DFT (PBEsol) gives wurtzite SiGe (P63mc) (-0.8% biaxial strain in the (0001) plane) a lowest q = 0 optical phonon frequency ν_opt (minus sign if imaginary) of 69.33 cm^-1.
SevenNet-l3i5 (machine-learned potential) predicts that In2GaSb3 (P3m1) has a bulk modulus B of 35 GPa.
PET-OMAD-S (machine-learned potential) gives stannite Cu2HgSiTe4 a mean atomic volume of 27.5 Å^3/atom.
DFT-LDA predicts that FeGa3 (P4_2/mnm) (cell parameters taken from IrGa3) has a theoretical lowest direct band-gap energy E_dir of 0.660 eV.
WC gives an atomically thin sheet of NbTe2 (remark: doubtful) a N(E) within ~0.2 eV of E_F of 0.735 states/eV per atom.
RPBE predicts that Y2O3 (R-3c) (remark: doubtful) has an orientationally averaged effective hole mass (harmonic average) of 2.219 m_0.
PET-MAD-S 1.6 (machine-learned potential) gives ScZnInO4 (R3m) a mean atomic volume of 12.6 Å^3/atom.
DFT-LDA gives 2H-SiC ([0001]–[1-100] shear strain: +2.25%) a theoretical electronic band gap of 2.19 eV. In experiments on unstrained SiC (2H, P63mc), the band gap is 3.3 eV (indirect).
PET-MAD-S 1.6 (machine-learned potential) gives Mg3PAs (Cmme) a shear modulus (VRH average) of 41.69 GPa and a Hill-averaged Young's modulus of 100.7 GPa.
DFT (PBEsol) predicts that CoPdGe2 (Pmn2_1) (+1.5% [100] uniaxial strain) has a maximum distance from Pd to its first-shell neighbors of 2.927 Å and an average strain perpendicular to the loading direction of -0.606 %.
r2SCAN+rVV10 predicts that tetragonal SrZrO3 (I4/mcm) (remark: doubtful: it includes the strain energy of another functional's geometry) has an enthalpy of formation of -3.69 eV atom⁻¹. When SrZrO3 (Pnma) is measured, the formation enthalpy is -422.6 kcal/mol, or -3.665 eV/atom (298 K).
DFT (PBE) predicts that PdInSn (Amm2) (remark: doubtful) has a N(E) within ~0.2 eV of E_F of 0.457 states/eV per atom.